Simulation summary

gaseous Fe(O2CH), name: (formato)iron by ωB97M-V//ωB97X-D3(BJ) (remark: a ground state's spin is unsure) → spin multiplicity of the ground state 6
gaseous AuMe2(PMe3)⁻, in loosely held pieces, anion of: dimethyl(trimethylphosphine)gold by ωB97M-V//ωB97X-D3(BJ) → spin multiplicity of the ground state 1
gaseous La(SH), name: (sulfanyl)lanthanum by ωB97M-V//ωB97X-D3(BJ) (remark: spin-contaminated) → spin multiplicity of the ground state 1
gaseous Cl by ωB97M-V//ωB97X-D3(BJ) → ground-state spin multiplicity 2
gaseous Sr(OH)⁻, anion of: hydroxostrontium by ωB97M-V//ωB97X-D3(BJ) → spin multiplicity of the ground state 1
gaseous MoF4, name: molybdenum tetrafluoride by ωB97M-V//ωB97X-D3(BJ) → spin multiplicity of the ground state 3
gaseous TiCl(NH3)⁺, cation of: amminechlorotitanium by ωB97M-V//ωB97X-D3(BJ) → spin multiplicity of the ground state 3
gaseous Mg(thd)⁻, anion of: (2,2,6,6-tetramethyl-3,5-heptanedionato)magnesium by ωB97M-V//ωB97X-D3(BJ) → spin multiplicity of the ground state 1
gaseous RuClBr⁻, anion of: bromochlororuthenium by ωB97M-V//ωB97X-D3(BJ) → spin multiplicity of the ground state 4
gaseous TiCl(NMe2)⁺, cation of: chloro(dimethylamido)titanium by ωB97M-V//ωB97X-D3(BJ) → spin multiplicity of the ground state 2
gaseous Sn(Me-amd)2, Me-amd: N,N'-dimethylacetamidinato by ωB97M-V//PBE0-D3(BJ) → ground-state spin multiplicity 1
gaseous WCl5(PMe3)⁺, cation of: pentachloro(trimethylphosphine)tungsten by ωB97M-V//ωB97X-D3(BJ) → spin multiplicity of the ground state 1
gaseous IrMeCl3, name: trichloro(methyl)iridium by ωB97M-V//ωB97X-D3(BJ) → spin multiplicity of the ground state 2
gaseous Rh(Me-amd)(CO)⁻, anion of: carbonyl(N,N'-dimethylacetamidinato)rhodium by ωB97M-V//ωB97X-D3(BJ) → spin multiplicity of the ground state 2
gaseous Si(NH2)3 by ωB97M-V//ωB97X-D3(BJ) → ground-state spin multiplicity 2
gaseous GaMe(PH3), name: methyl(phosphine)gallium by ωB97M-V//ωB97X-D3(BJ) → spin multiplicity of the ground state 1
gaseous SCl⁺, cation of: sulfur monochloride by ωB97M-V//ωB97X-D3(BJ) → spin multiplicity of the ground state 3
gaseous AsOCl, name: chlorooxoarsenic by ωB97M-V//ωB97X-D3(BJ) → spin multiplicity of the ground state 1
gaseous Hf(OH)3 by ωB97M-V//PBE0-D3(BJ) → ground-state spin multiplicity 2
gaseous ZnH by ωB97M-V//PBE0-D3(BJ) → ground-state spin multiplicity 2
gaseous MoH4⁺, rearranged, cation of: molybdenum tetrahydride by ωB97M-V//ωB97X-D3(BJ) → spin multiplicity of the ground state 4
gaseous TaHCl, name: chlorohydridotantalum by ωB97M-V//ωB97X-D3(BJ) (remark: a ground state's spin is unsure) → spin multiplicity of the ground state 4
gaseous MgMe⁻, anion of: methylmagnesium by ωB97M-V//ωB97X-D3(BJ) → spin multiplicity of the ground state 1
gaseous Cr(nacnac)3, nacnac: N,N'-dimethyl-2,4-pentanediiminato by ωB97M-V//PBE0-D3(BJ) → ground-state spin multiplicity 4